Formula	Space group	Method	E_f [eV per atom]
N5Nb3Ta2	P-6m2, No. 187	PBEsol	-1.37